Computed values

H3O⁺-assisted hydrolysis of Si(OH)F2–OSiH3 (a cluster mimicking SiO2) at the Si–O bond in water, 2 further explicit waters, etchant at 1 mol/L, associative path
functional: ωB97M-V/SMD//B3LYP-D4
remark: this method missed its lab check; probably too high, as the hydronium must stay beside the bond
Gibbs energy barrier at 25 °C (largest rise from the reactants or any minimum reached first): 76.6 kJ/mol
log10 of the Eyring rate per bond in s⁻¹ (25 °C, 1 mol/L of etchant): -0.6
log10 of the second-order Eyring rate constant per bond in L mol⁻¹ s⁻¹ (25 °C, dilute limit): -0.6

clean W(110), ordered monolayer of the thiol C8H18S (R-SH → RS* + ½ H2, R = octyl)
functional: optB88-vdW on rev-vdW-DF2 geometries
remark: not checked against measurements; a small difference, which magnifies errors
reaction energy per added molecule (on going from 3.54 to 4.04 per nm², negative if favourable): -2.4 eV

reaction Rh(CH2CHCHCH2)(Cp)* + O* → Rh(CH2CHCHCH2)* + cyclo[CH(O)CHCHCHCH]* on Rh(211)
functional: harmonic transition-state theory on r2SCAN+rVV10//rev-vdW-DF2
remark: the same calculation in rev-vdW-DF2 missed its lab check on barriers; the path may rise further; a much lower path may exist; only an estimate, as no saddle converged; the slab's lower magnetic state isn't used
log10 of the forward rate constant in s⁻¹ (200 °C, per site at unit coverages): -17.1
log10 of the forward rate constant in s⁻¹ (300 °C, per site at unit coverages): -12.1
log10 of the forward rate constant in s⁻¹ (400 °C, per site at unit coverages): -8.6
log10 of the backward rate constant in s⁻¹ (300 °C, per site at unit coverages): -13.0

H-covered Ge(001)-2×1, reaction SiH3CH3(g) + H* → SiH2CH3* + H2(g) (exchange with a surface group; the two bonds swap partners) at a surface Sn atom next to Ge, 2.56 nm² cell
functional: rev-vdW-DF2//r2SCAN+rVV10
remark: not checked against measurements; a lower path may exist
activation barrier (from the adsorbed state): 1.94 eV
transition-state energy (relative to the separated reactants): 1.70 eV
reverse barrier (from the adsorbed products): 2.17 eV
overall barrier (largest rise from any state to a later one, desorption included): 1.94 eV

ScAl in No. 221, copper diffusing by the vacancy mechanism, on Al's site, paired with a vacancy of Al
functional: PBEsol on r2SCAN geometries
remark: not checked against measurements; the whole cell distorts, so it may depend on the cell's size; activation energies built on it missed their lab check
migration barrier (in all three dimensions): 2.62 eV
top of the highest hop in which the guest moves (above the lowest guest-vacancy pair): 2.62 eV

alpha-quartz SiO2, defect pair of a sulfur dopant on an oxygen site and an aluminum dopant on a silicon site, charge 0, spin 1/2, about C1 symmetry, nucleus: Si with 3 O at 1.59 to 1.60 Å and 1 S at 2.12 Å, 2.12 Å from the atom with the most spin
functional: r2SCAN on HSE06 geometries
net spin on the atom (in its Voronoi cell): 0.003 electrons

reaction Ta(CH3O)5(g) + SiH4(g) → Ta(CH3O)4(SiH3)(g) + CH3OH(g)
functional: transition-state theory with Eckart tunneling on PW6B95-D3(BJ)//ωB97X-D3(BJ)
remark: not checked against measurements
log10 of the rate constant in cm³ molecule⁻¹ s⁻¹ (100 °C, high-pressure limit): -31.5
log10 of the rate constant in cm³ molecule⁻¹ s⁻¹ (200 °C, high-pressure limit): -27.7
log10 of the rate constant in cm³ molecule⁻¹ s⁻¹ (300 °C, high-pressure limit): -25.2
log10 of the rate constant in cm³ molecule⁻¹ s⁻¹ (400 °C, high-pressure limit): -23.4

O interstitial in amorphous In-Zn-O (In:Zn = 5:1), at a site where it rests at charge 0 as a peroxide ion, with O bonded to Zn at 2.02 Å, Zn at 2.04 Å, In at 2.26 Å, and O bonded to In at 2.14 Å, In at 2.15 Å, Fermi level at the conduction band minimum, against ½O2
functional: HISS
remark: a learned potential made the glass; not checked against measurements, and a related check on crystals missed; a single hole may be bound too weakly; one site in one model; includes a lasting rearrangement of the glass
formation energy (charge -1): -0.50 eV

Ni2Si in No. 62, argon trapped by the nickel vacancy, the lowest of the inequivalent Ni sites, Ar next to 10 Ni and 6 Si
functional: r2SCAN
Bader charge of Ar: -0.21 e
Bader volume of Ar: 13.3 Å³

[La(C4H3O6)(H2O)6](aq), tricapped trigonal prismatic, singlet, ligand bound by 1 alcohol O, 1 alcohol OH and 1 carboxyl O, protonated at coordinated alcohol O; ligand, in any protonation state: L-tartrate
functional: B3LYP-D4/C-PCM with no outer waters
bond length from La to the ligand's alcohol O: 2.396 Å
bond length from La to the ligand's carboxyl O: 2.633 Å
bond length from La to the ligand's alcohol OH: 2.744 Å
shortest bond length from La to water: 2.657 Å
longest bond length from La to water: 2.719 Å

Ga2O3 with an amorphous structure, O atom (bonded to 3 Ga at 1.85 to 1.93 Å) (the lower in coupling of 2 such), defect-free, quenched sample 6
functional: r2SCAN
remark: such values missed their lab check; a learned potential made the glass
quadrupole coupling C_Q of ¹⁷O: 4.57 MHz
field-gradient asymmetry η: 0.39

amorphous gallium-zinc oxide (5:1 Ga:Zn), O atom (neighbours Ga at 1.88 Å (which has 4 O), Ga at 1.90 Å (3 O), Zn at 2.03 Å (4 O), Ga at 2.21 Å (5 O); 2.71 Å from the defect) at interstitial H (charge -1; as H on metal; nearest metals Ga at 1.5 Å, Ga at 2.7 Å, Ga at 2.8 Å, Ga at 3.2 Å and Zn at 3.4 Å)
functional: r2SCAN ΔSCF
remark: not checked against measurements; a learned potential made the glass; usually not the lowest form at this charge; without the cell's charged background, about 0.2 eV higher per unit of positive charge
core-level O 1s binding-energy shift (relative to its element's mean in the defect-free film): 0.55 eV

substitutional N on the O site near the interface of Al2O3 on GaN(0001), 1.1 Å into the amorphous Al2O3 from interface 2, the N face, (000-1), of GaN against Al2O3, at a site bonded to 3 Al
functional: HSE06
remark: one site in one model; this method missed its lab check
vertical level above valence band of GaN (charge 0 to -1): 2.90 eV
relaxation energy after the vertical transition (charge 0 to -1): 0.98 eV
vertical level above valence band of GaN (charge -1 to 0): 0.98 eV
relaxation energy after the vertical transition (charge -1 to 0): 0.94 eV
mass-weighted displacement ΔQ between the charge states (0/-1): 1.4 amu^½ Å

non-crystalline In–Ga–Zn oxide with [In]:[Ga]:[Zn] = 2:1:3, O atom (neighbours Zn at 2.00 Å (which has 4 O), In at 2.05 Å (5 O), In at 2.13 Å (6 O), Zn at 2.18 Å (5 O)), defect-free, quenched sample 6, 1 eV broadening, energy scale calibrated to ZnO's measured peak
functional: r2SCAN with a full core hole
remark: not checked against measurements; a learned potential made the glass
peak cross-section of the O K-edge absorption (1st of 2 peaks): 1.06 Mb
peak cross-section of the O K-edge absorption (2nd of 2 peaks): 1.21 Mb

otherwise H-covered Ge(001)-2×1, reaction SiH2Cl* + H* → SiH2* + HCl(g) (elimination from an adsorbed fragment; the group's Cl leaves with the other site's H) at the two atoms of one dimer (Ge-SiH2Cl and Ge-H), 2.56 nm² cell
functional: RPBE//r2SCAN+rVV10
remark: not checked against measurements; a lower path may exist; the path's product lies well above the lowest
reverse barrier (from the adsorbed products): 0.18 eV

amorphous indium-gallium oxide (1:2 In:Ga), O atom (bonded to 2 In and 1 Ga; 3.18 Å from the defect) at an O vacancy holding two H (charge +2; as one H on metal and a hydroxyl; the missing O was bonded to 2 Ga; nearest metals Ga at 1.8 Å, Ga at 2.0 Å, Ga at 2.7 Å, In at 3.3 Å and In at 3.5 Å)
functional: r2SCAN
remark: such values missed their lab check; a learned potential made the glass; the sign means little, as η is near 1
quadrupole coupling C_Q of ¹⁷O: -4.56 MHz
field-gradient asymmetry η: 0.96